DFT results

r²SCAN on HSE06 geometries gives a hydrogen–yttrium defect pair (H_i–Y_Hf) in hafnium(IV) oxide (Pca21, orthorhombic) (charge +1, spin 1/2, about C1 symmetry, nucleus: O with 3 Hf at 2.06 to 2.31 Å and 1 O at 2.36 Å, 2.36 Å from the atom with the most spin) (remark: the electron may be partly the host's own) a nuclear quadrupole coupling constant of ¹⁷O of -4.62 MHz and a net unpaired spin inside the atomic Voronoi polyhedron of 0.307 electrons. HSE06 hybrid DFT gives rhodium at an interstitial site (Rh_i) in α-aluminum(III) oxide (charge 0, spin 1/2, about C1 symmetry, nucleus: O with 4 Al at 1.89 to 2.01 Å and 1 Rh at 2.41 Å, 2.41 Å from the atom with the most spin) (remark: the sign means little, as η is near 1) a nuclear quadrupole coupling constant of ¹⁷O of -1.57 MHz and a η_EFG of 0.97.